DFT results

Q: What does HSE06 on r2SCAN geometries give for an O atom (bonded to 3 Ga at 1.84 to 1.90 Å) (the higher in coupling of 2 such) in Ga<sub>2</sub>O<sub>3</sub> (amorphous) (undefected host, quenched structure no. 1) (remark: such values missed their lab check; a learned potential made the glass)?
A: The ¹⁷O quadrupolar coupling constant C_Q is 5.52 MHz.

Task: estimate the LAK on r2SCAN geometries result for an O atom (bonded to 4 In; 2.91 Å from the defect) at interstitial H (charge +1; as a hydroxyl; nearest metals In at 2.5 Å, In at 2.6 Å, In at 2.7 Å, In at 2.8 Å and In at 3.0 Å) in In<sub>2</sub>O<sub>3</sub> (amorphous) (remark: such values missed their lab check; a learned potential made the glass).
Answer: ¹⁷O quadrupolar coupling constant C_Q -1.88 MHz

Q: What does r2SCAN meta-GGA give for an O atom (neighbours Ga at 1.84 Å (which has 4 O), Zn at 2.02 Å (4 O), In at 2.03 Å (4 O); 3.01 Å from the defect) at an O vacancy (charge 0; the missing O was bonded to 1 In and 2 Zn; nearest metals Zn at 1.7 Å, Zn at 1.7 Å, In at 2.5 Å, Ga at 3.6 Å and Zn at 3.6 Å) in amorphous InGaZnO<sub>4</sub> generated with a cooling rate of 270 K/ps (remark: such values missed their lab check; a learned potential made the glass)?
A: The ¹⁷O quadrupolar coupling constant C_Q is 5.89 MHz and the electric field gradient asymmetry parameter is 0.14.

Q: What does r2SCAN with semicore states give for an O atom (bonded to 1 In and 2 Ga at 1.86 to 2.23 Å) in amorphous In-Ga-Zn oxide (In:Ga:Zn = 1:4:1) (defect-free, quenched sample 1) (remark: such values missed their lab check; a learned potential made the glass; the sign means little, as η is near 1)?
A: The ¹⁷O quadrupolar coupling constant C_Q is -2.18 MHz.